Computed values

Calculations on a shorted capacitor of monoclinic (P21/c) ZrO2 (001) between O-ended IrO2(100) electrodes (8 cation planes thick, clamped to the polar phase's lattice, twofold axis a along the polar phase's long axis, rutile IrO2 strained to fit the film, single domain) with PBEsol on r2SCAN+rVV10 geometries (remark: not checked against measurements; an electrode reconstructed; an electrode reconstructed in the reference capacitor; an interface reacted in the reference capacitor; the film didn't stay polar in the reference capacitor) yield an energy relative to the same capacitor with a film that started polar of 29 meV per formula unit.